Computed values

tin titanium selenide (SnTi2Se6) (space group No. 148); MS-PBEl; density of states N(E) averaged over approximately EF ± 0.4 eV: 0.257 states/eV per atom
Sc4HfTiIr6 (space group C2/m), -1% biaxial strain in the (100) plane; HSEsol; density of states N(E) averaged over approximately EF ± 0.4 eV: 0.277 states/eV per atom; E(ε) − E(0): 4.039 meV/atom; ⟨σ∥⟩ (tension positive): -4.093 GPa
barium palladium platinum telluride (Ba4PdPt3Te4) (space group No. 5); DFT (PBEsol); density of states N(E) averaged over approximately EF ± 0.4 eV: 0.181 states/eV per atom; highest zone-center phonon frequency of the computed cell: 172.8 cm^-1; BaPdTe–BaPtTe mixing energy (I41md endmembers as reference): 0.485 meV/atom
PbSi6C2Ge5 (space group R3m); GFN1-xTB (tight binding); density of states N(E) averaged over approximately EF ± 0.4 eV: 0.106 states/eV per atom